LAK on r2SCAN geometries run on a-InGaZnO4 model prepared by cooling at 270 K/ps, Ga atom (bonded to 4 O; 3.97 Å from the defect) (the lower in coupling of 2 such) at interstitial H (charge -1; as H on metal; nearest metals Zn at 1.6 Å, In at 1.8 Å, Ga at 2.5 Å, Zn at 3.0 Å and In at 3.2 Å) (remark: such values missed their lab check; a learned potential made the glass; usually not the lowest form at this charge) finished: quadrupole coupling C_Q of ⁷¹Ga = -16.9 MHz
r2SCAN with semicore states run on am-Ga2O3, Ga atom (bonded to 4 O at 1.82 to 1.88 Å) (the 2nd highest in coupling of 3 such), non-defective cell, melt-quench realization 4 (remark: such values missed their lab check; a learned potential made the glass) finished: quadrupole coupling C_Q of ⁷¹Ga = -13.4 MHz